Relaxed structures from a DFT study of Mg on Si's site at the Si core of the 90° Shockley partial in SiC (F-43m)

They can include metastable forms and reference structures, such as a clean host or a free molecule. Learned potentials proposed many of the starting structures, and made any amorphous part.

The defect in the dipole's cell (C288MgSi287, charge +1, net moment 1 μB), relaxed in r2SCAN:
576
Lattice="15.0888 -15.1411 0.0158 16.9147 15.1411 -0.0209 0 0 12.3218" pbc="T T T"
C 8.442 -7.887 0.014
Si 15.609 -7.255 0.006
Si 20.91 -7.25 0.005
C 15.642 -5.363 0.006
C 20.927 -5.378 0.009
Si 22.7 -4.781 0.025
Si 6.598 -4.719 0.006
Si 17.431 -4.735 0.005
C 22.752 -2.897 0.025
C 27.849 -2.912 0.006
C 17.532 -2.845 0.002
Si 2.893 -2.202 0.001
Si 8.32 -2.182 0.025
Si 14.018 -2.198 0
C 16.266 2.212 -0.001
C 27.273 2.158 0.002
C 5.898 2.262 0.003
C 11.055 2.356 0.011
Si 18.074 2.842 -0.005
Si 12.821 2.911 0.009
C 18.149 4.732 0.001
C 23.548 4.679 0.027
C 7.579 4.818 0.001
C 12.864 4.772 0.011
Si 25.352 5.325 0.002
Si 9.347 5.407 -0.002
Si 14.63 5.383 0.006
Si 19.947 5.351 0.004
C 19.965 7.249 0
C 9.343 7.257 0.006
C 14.638 7.26 0.008
Si 11.108 7.864 0.023
Si 16.403 7.89 0
Si 21.754 7.877 0.004
C 11.084 9.724 0.05
C 16.368 9.779 -0.006
C 21.729 9.78 -0.007
Si 12.831 10.361 0.005
Si 18.133 10.41 -0.01
Si 6.101 0.385 0.051
Si 10.932 0.53 0.122
Si 23.544 2.753 0.064
Si 24.523 -2.32 0.171
C 7.791 -0.41 0.228
C 25.058 -0.497 0.605
C 26.594 -0.49 1.313
Si 8.724 0.525 1.401
C 13.062 -12.935 1.539
Si 14.823 -12.295 1.542
C 14.744 -10.407 1.544
C 20.034 -10.36 1.535
Si 11.133 -9.807 1.549
Si 16.511 -9.771 1.544
C 11.13 -7.888 1.545
C 16.494 -7.885 1.545
C 21.774 -7.865 1.549
Si 12.929 -7.255 1.546
Si 18.264 -7.251 1.544
C 12.962 -5.35 1.546
C 18.292 -5.37 1.545
C 7.551 -5.309 1.545
Si 20.066 -4.75 1.548
Si 9.371 -4.686 1.524
Si 14.769 -4.73 1.546
C 20.145 -2.867 1.541
C 9.423 -2.768 1.488
C 14.868 -2.834 1.546
Si 11.319 -2.17 1.533
Si 16.689 -2.205 1.539
C 22.167 -0.38 1.489
C 16.918 -0.318 1.524
Si 18.752 0.311 1.498
Si 30.185 0.313 1.499
C 3.267 2.232 1.529
C 13.639 2.227 1.546
C 18.954 2.199 1.528
C 8.449 2.34 1.519
Si 26.272 2.725 1.549
Si 20.792 2.802 1.533
Si 4.987 2.916 1.521
Si 15.423 2.855 1.544
C 15.493 4.739 1.545
C 20.844 4.707 1.542
C 26.246 4.663 1.536
Si 6.696 5.425 1.523
Si 17.275 5.369 1.542
C 22.666 7.246 1.547
C 17.291 7.26 1.541
Si 13.75 7.879 1.549
Si 19.071 7.888 1.539
C 13.717 9.754 1.548
C 19.043 9.785 1.533
Si 15.466 10.398 1.534
Si 20.822 10.424 1.532
C 15.378 12.284 1.519
Si 17.117 12.93 1.515
C 16.91 14.823 1.498
Si 23.546 -7.281 1.556
Si 7.544 -7.243 1.558
C 23.542 -5.436 1.563
Si 25.293 -4.83 1.627
C 3.829 -2.818 1.551
Si 21.922 -2.27 1.555
Si 26.967 -2.326 1.553
Si 5.611 -2.147 1.556
C 5.302 -0.256 1.595
C 11.695 -0.292 1.585
Si 3.476 0.35 1.554
Si 13.481 0.344 1.555
Si 10.204 2.961 1.556
C 10.22 4.804 1.551
Si 22.653 5.323 1.566
Si 11.991 5.391 1.552
C 11.99 7.251 1.561
C 25.264 -2.989 1.716
C 24.384 2.106 1.655
Si 23.918 0.233 1.868
Si 8.608 -2.119 3.048
C 9.156 -0.288 3.01
C 29.289 -0.334 3.002
Si 21.335 0.269 3.019
Si 27.406 0.265 2.958
Si 7.572 2.98 3.047
C 15.719 -12.926 3.083
Si 17.465 -12.281 3.087
C 12.055 -10.424 3.085
C 17.398 -10.4 3.086
Si 13.838 -9.783 3.084
Si 19.15 -9.754 3.084
C 8.443 -7.892 3.094
C 13.825 -7.887 3.085
C 19.132 -7.884 3.087
Si 15.609 -7.256 3.085
Si 20.894 -7.262 3.088
Si 10.239 -7.244 3.087
C 15.643 -5.365 3.085
C 20.901 -5.408 3.09
C 10.26 -5.319 3.08
Si 22.668 -4.839 3.095
Si 12.079 -4.71 3.089
Si 17.43 -4.736 3.085
Si 6.654 -4.647 3.088
C 22.674 -3.014 3.091
C 27.852 -2.899 3.1
C 12.159 -2.804 3.098
C 17.528 -2.847 3.082
C 6.653 -2.667 3.083
Si 2.866 -2.202 3.079
Si 14.017 -2.194 3.092
Si 19.32 -2.223 3.079
C 2.619 -0.309 3.071
C 14.272 -0.307 3.106
C 19.535 -0.334 3.057
Si 0.822 0.324 3.06
Si 16.092 0.326 3.083
Si 10.893 0.361 3.138
C 11.023 2.245 3.081
C 16.279 2.213 3.08
C 21.654 2.156 3.096
C 27.249 2.163 3.061
C 5.824 2.359 3.07
Si 18.084 2.841 3.074
Si 29.038 2.818 3.055
Si 12.796 2.866 3.09
C 12.848 4.742 3.09
C 18.157 4.735 3.079
C 23.546 4.677 3.127
C 7.577 4.823 3.06
Si 25.353 5.32 3.084
Si 9.342 5.414 3.084
Si 14.62 5.368 3.086
Si 19.956 5.355 3.082
C 14.63 7.248 3.087
C 9.339 7.263 3.088
C 19.977 7.262 3.078
Si 11.108 7.856 3.106
Si 16.397 7.884 3.081
Si 21.772 7.898 3.083
C 11.092 9.706 3.131
C 16.361 9.771 3.075
C 21.765 9.825 3.072
Si 12.829 10.363 3.094
Si 18.125 10.404 3.07
C 18.028 12.294 3.058
Si 14.469 12.918 3.051
Si 6.007 0.509 3.18
Si 23.532 2.754 3.185
Si 24.355 -2.344 3.268
C 23.841 -0.511 3.732
Si 8.108 0.523 4.271
C 22.3 -0.5 4.405
C 26.738 -0.379 4.544
C 13.044 -12.939 4.619
Si 14.812 -12.299 4.623
C 14.738 -10.409 4.627
C 20.031 -10.36 4.634
Si 11.153 -9.788 4.628
Si 16.506 -9.772 4.627
C 11.143 -7.882 4.624
C 16.489 -7.887 4.628
C 21.776 -7.868 4.628
Si 12.936 -7.252 4.626
Si 18.26 -7.254 4.628
Si 23.546 -7.273 4.643
Si 7.544 -7.243 4.633
C 12.969 -5.352 4.625
C 18.285 -5.375 4.628
C 23.544 -5.421 4.647
C 7.551 -5.31 4.628
Si 20.059 -4.762 4.628
Si 9.367 -4.679 4.629
Si 14.773 -4.73 4.627
C 20.131 -2.889 4.624
C 3.809 -2.835 4.613
C 14.875 -2.838 4.628
C 9.407 -2.748 4.633
Si 21.904 -2.326 4.613
Si 26.962 -2.27 4.63
Si 5.575 -2.153 4.611
Si 16.691 -2.205 4.624
C 5.161 -0.285 4.643
C 16.919 -0.318 4.624
Si 3.415 0.337 4.622
Si 18.731 0.316 4.605
Si 30.155 0.31 4.565
C 3.256 2.229 4.615
C 13.64 2.224 4.628
C 18.942 2.204 4.619
C 8.436 2.331 4.564
Si 20.772 2.817 4.621
Si 26.343 2.804 4.635
Si 4.976 2.916 4.617
Si 10.195 2.916 4.612
Si 15.424 2.85 4.622
C 15.493 4.737 4.624
C 20.837 4.717 4.626
C 26.282 4.706 4.619
C 10.215 4.778 4.616
Si 22.646 5.334 4.647
Si 6.696 5.418 4.606
Si 11.985 5.379 4.632
Si 17.275 5.365 4.62
C 11.987 7.242 4.641
C 17.289 7.256 4.619
C 22.664 7.253 4.627
Si 13.748 7.872 4.629
Si 19.069 7.883 4.618
C 13.717 9.745 4.627
C 19.038 9.778 4.609
Si 15.463 10.397 4.614
Si 20.815 10.415 4.608
C 15.371 12.287 4.598
Si 17.11 12.93 4.595
C 16.892 14.823 4.574
Si 25.301 -4.82 4.685
C 25.279 -2.969 4.74
Si 11.299 -2.157 4.659
C 11.608 -0.273 4.709
Si 13.442 0.342 4.66
C 24.559 2.141 4.74
Si 24.99 0.259 4.952
C 7.79 -0.297 5.926
Si 21.507 0.26 6.049
Si 8.315 -2.152 6.092
C 19.623 -0.337 6.105
C 29.368 -0.338 6.123
Si 27.571 0.264 6.079
Si 6.038 0.358 6.13
C 21.686 2.156 6.138
C 5.88 2.251 6.133
Si 7.589 2.954 6.111
C 7.577 4.803 6.133
Si 18.127 10.405 6.149
C 18.031 12.296 6.138
Si 14.474 12.909 6.14
C 15.717 -12.927 6.167
Si 17.464 -12.282 6.167
C 12.058 -10.417 6.171
C 17.4 -10.398 6.17
Si 13.839 -9.779 6.17
Si 19.153 -9.745 6.169
C 8.443 -7.891 6.174
C 13.824 -7.883 6.169
C 19.14 -7.873 6.171
Si 10.242 -7.252 6.164
Si 15.608 -7.254 6.169
Si 20.907 -7.249 6.17
C 15.642 -5.363 6.17
C 20.926 -5.377 6.172
C 10.272 -5.341 6.154
Si 22.699 -4.781 6.186
Si 6.599 -4.713 6.163
Si 12.086 -4.72 6.167
Si 17.43 -4.734 6.168
C 22.752 -2.897 6.186
C 27.848 -2.913 6.167
C 6.521 -2.818 6.15
C 12.184 -2.825 6.173
C 17.531 -2.844 6.165
Si 2.873 -2.206 6.158
Si 14.024 -2.199 6.172
Si 19.332 -2.22 6.156
C 2.619 -0.314 6.171
C 14.275 -0.314 6.183
Si 0.81 0.322 6.153
Si 16.08 0.324 6.163
C 16.271 2.211 6.165
C 27.273 2.157 6.164
C 11.074 2.352 6.157
Si 18.075 2.842 6.158
Si 23.544 2.753 6.225
Si 29.048 2.828 6.152
Si 12.823 2.906 6.164
C 18.15 4.732 6.163
C 23.548 4.678 6.187
C 12.867 4.77 6.17
Si 25.352 5.323 6.162
Si 9.343 5.401 6.154
Si 14.629 5.382 6.166
Si 19.948 5.351 6.165
C 19.965 7.249 6.161
C 9.34 7.252 6.161
C 14.636 7.258 6.168
Si 11.105 7.86 6.183
Si 16.4 7.888 6.16
Si 21.754 7.878 6.164
C 11.082 9.721 6.21
C 16.364 9.775 6.154
C 21.729 9.781 6.151
Si 12.829 10.359 6.166
Si 24.523 -2.32 6.331
Si 10.893 0.508 6.277
C 25.058 -0.497 6.766
Si 8.768 0.519 7.258
C 26.593 -0.491 7.475
C 9.391 -2.756 7.613
C 8.459 2.334 7.615
C 13.061 -12.936 7.705
Si 14.822 -12.295 7.708
C 14.744 -10.407 7.709
C 20.044 -10.382 7.701
Si 11.133 -9.808 7.712
Si 16.51 -9.771 7.709
C 11.13 -7.889 7.71
C 16.493 -7.885 7.709
C 21.778 -7.88 7.705
Si 12.929 -7.256 7.711
Si 18.264 -7.252 7.71
Si 23.547 -7.286 7.716
Si 7.543 -7.246 7.714
C 12.962 -5.353 7.713
C 18.291 -5.37 7.709
C 23.542 -5.44 7.722
C 7.546 -5.317 7.699
Si 20.066 -4.752 7.711
Si 9.361 -4.678 7.667
Si 14.768 -4.731 7.711
C 20.146 -2.868 7.704
C 3.819 -2.828 7.702
C 14.869 -2.837 7.716
Si 21.922 -2.271 7.716
Si 26.967 -2.327 7.715
Si 5.6 -2.19 7.702
Si 11.305 -2.159 7.692
Si 16.689 -2.205 7.705
C 22.167 -0.381 7.65
C 5.322 -0.295 7.711
C 16.923 -0.319 7.694
Si 3.461 0.343 7.696
Si 13.458 0.335 7.729
Si 18.753 0.311 7.663
Si 30.181 0.312 7.669
C 3.281 2.226 7.69
C 13.632 2.223 7.709
C 18.954 2.198 7.692
Si 26.271 2.724 7.711
Si 20.791 2.802 7.695
Si 5.01 2.893 7.665
Si 15.416 2.851 7.705
Si 10.198 2.968 7.679
C 15.491 4.737 7.705
C 20.843 4.705 7.703
C 26.245 4.662 7.698
C 10.221 4.811 7.701
Si 22.652 5.321 7.726
Si 6.707 5.404 7.682
Si 11.99 5.392 7.708
Si 17.272 5.367 7.702
C 22.665 7.243 7.707
C 11.99 7.252 7.72
C 17.288 7.257 7.701
Si 13.749 7.879 7.709
Si 19.069 7.884 7.699
C 13.716 9.754 7.71
C 19.038 9.781 7.692
Si 15.465 10.397 7.696
Si 20.816 10.414 7.688
C 15.376 12.283 7.682
Si 17.115 12.929 7.679
C 16.904 14.822 7.675
Si 25.292 -4.832 7.788
C 11.686 -0.293 7.759
C 24.384 2.106 7.816
C 25.264 -2.99 7.877
Si 23.918 0.232 8.029
C 8.849 -0.284 8.918
Si 27.405 0.265 9.121
C 15.733 -12.927 9.246
Si 17.48 -12.283 9.247
C 12.054 -10.424 9.248
C 17.405 -10.404 9.248
Si 13.837 -9.783 9.247
Si 19.16 -9.766 9.246
C 13.824 -7.888 9.248
C 19.137 -7.894 9.248
Si 15.608 -7.257 9.248
Si 20.899 -7.272 9.247
Si 10.233 -7.235 9.246
C 15.643 -5.366 9.248
C 20.903 -5.415 9.25
C 10.249 -5.302 9.236
Si 6.644 -4.67 9.241
Si 17.43 -4.736 9.247
C 17.53 -2.849 9.245
C 6.628 -2.718 9.226
Si 2.879 -2.208 9.241
Si 19.322 -2.223 9.241
Si 8.529 -2.112 9.155
C 2.661 -0.31 9.241
C 19.539 -0.335 9.22
C 29.286 -0.335 9.168
Si 0.838 0.324 9.228
Si 16.087 0.325 9.249
Si 21.336 0.268 9.181
Si 10.751 0.392 9.214
Si 5.98 0.471 9.224
C 16.272 2.212 9.243
C 27.248 2.163 9.223
C 5.888 2.287 9.22
C 10.99 2.265 9.227
Si 18.08 2.84 9.236
Si 29.038 2.818 9.218
Si 7.647 2.921 9.216
Si 12.774 2.868 9.239
C 12.844 4.745 9.248
C 18.154 4.733 9.24
C 7.586 4.791 9.209
Si 25.352 5.321 9.245
Si 9.346 5.41 9.243
Si 14.617 5.369 9.244
Si 19.953 5.352 9.243
C 14.63 7.249 9.247
C 9.339 7.261 9.247
C 19.973 7.258 9.239
Si 16.397 7.884 9.241
Si 21.767 7.891 9.242
C 16.363 9.773 9.236
C 21.756 9.813 9.23
Si 18.127 10.405 9.23
C 18.036 12.297 9.22
Si 14.47 12.918 9.214
C 8.441 -7.891 9.254
Si 22.669 -4.842 9.256
Si 12.073 -4.705 9.25
C 22.674 -3.017 9.252
C 27.852 -2.899 9.262
C 12.144 -2.802 9.261
Si 14.007 -2.194 9.255
C 14.262 -0.307 9.274
C 21.655 2.155 9.258
Si 23.532 2.754 9.346
C 23.545 4.677 9.288
Si 11.11 7.856 9.266
C 11.092 9.707 9.292
Si 12.829 10.363 9.255
Si 24.356 -2.345 9.429
C 23.842 -0.512 9.893
C 22.301 -0.501 10.566
C 26.736 -0.379 10.706
Si 30.16 0.31 10.725
C 16.903 14.824 10.735
C 13.048 -12.938 10.779
Si 14.818 -12.299 10.783
C 14.741 -10.41 10.787
C 20.052 -10.382 10.787
Si 11.151 -9.784 10.788
Si 16.509 -9.774 10.787
C 11.14 -7.875 10.784
C 16.491 -7.888 10.787
C 21.783 -7.879 10.788
Si 18.262 -7.257 10.785
Si 23.55 -7.276 10.804
Si 7.542 -7.245 10.794
Si 12.934 -7.249 10.786
C 12.966 -5.351 10.784
C 18.287 -5.377 10.787
C 23.545 -5.423 10.809
C 7.544 -5.314 10.787
Si 20.06 -4.765 10.787
Si 25.302 -4.82 10.847
Si 9.349 -4.661 10.783
Si 14.771 -4.731 10.787
C 20.132 -2.892 10.784
C 3.831 -2.824 10.777
C 14.874 -2.839 10.787
C 9.362 -2.703 10.785
Si 21.905 -2.327 10.774
Si 26.961 -2.269 10.791
Si 5.617 -2.188 10.769
Si 11.258 -2.16 10.808
Si 16.69 -2.206 10.784
C 5.365 -0.284 10.781
C 11.474 -0.258 10.829
C 16.92 -0.319 10.783
Si 18.732 0.315 10.765
Si 3.485 0.35 10.775
Mg 8.528 0.397 10.812
Si 13.408 0.358 10.796
C 3.292 2.228 10.771
C 13.616 2.231 10.785
C 18.941 2.203 10.779
C 8.457 2.433 10.771
Si 20.771 2.817 10.782
Si 26.342 2.805 10.796
Si 5.022 2.892 10.788
Si 15.414 2.852 10.78
Si 10.177 2.955 10.774
C 15.488 4.738 10.784
C 20.836 4.716 10.787
C 26.281 4.708 10.78
C 10.236 4.809 10.782
Si 22.646 5.334 10.808
Si 6.717 5.4 10.765
Si 11.992 5.395 10.791
Si 17.273 5.366 10.781
C 11.995 7.255 10.803
C 17.29 7.257 10.781
C 22.662 7.251 10.789
Si 13.753 7.878 10.789
Si 19.071 7.884 10.779
C 13.722 9.75 10.789
C 19.042 9.782 10.771
Si 15.467 10.401 10.775
Si 20.821 10.415 10.77
C 15.378 12.29 10.759
Si 17.118 12.932 10.757
C 25.279 -2.97 10.901
C 24.559 2.141 10.901
Si 24.989 0.259 11.113
Si 21.508 0.259 12.209
Si 27.571 0.264 12.238
C 15.727 -12.926 12.32
Si 17.474 -12.283 12.326
C 12.058 -10.416 12.329
C 17.405 -10.399 12.324
Si 13.84 -9.779 12.328
Si 19.159 -9.747 12.321
C 13.824 -7.883 12.327
C 19.143 -7.874 12.324
Si 10.239 -7.244 12.323
C 10.264 -5.326 12.311
Si 12.083 -4.716 12.322
C 6.522 -2.832 12.321
C 12.174 -2.815 12.319
Si 19.333 -2.221 12.315
C 2.674 -0.308 12.314
C 14.252 -0.309 12.318
C 19.624 -0.338 12.264
C 29.368 -0.338 12.28
Si 0.835 0.325 12.301
Si 16.075 0.326 12.311
C 21.686 2.156 12.298
Si 29.049 2.829 12.311
Si 7.613 2.965 12.281
C 18.045 12.303 12.3
Si 14.475 12.91 12.3
